{"formula": "monoclinic ordered In₀.₅Ga₀.₅Al₂BP₄", "sg": "Pm, monoclinic", "xc": "DFT-PBEsol", "remark": "doubtful: it includes the strain energy of another functional's geometry", "ΔH_mix relative to GaAl₂BP₄ (Pm) and InAl₂BP₄ (Pm) [meV/atom]": -10.66}